First-principles data

When Rb2Ba3Ag18 (R-3m) is calculated with r2SCAN+rVV10, the compression modulus is 36 GPa.
We ran DFT (r2SCAN) on Ba11Au12Bi12 (P6322) and found that its compression modulus is 41 GPa.
We ran r2SCAN+U+rVV10 on Tl$_{3}$V$_{5}$O$_{14}$ (P31m) and found that its compression modulus is 51 GPa.
We ran DFT (r2SCAN) on HfTi5N5 (C2/m) and found that its compression modulus is 248 GPa.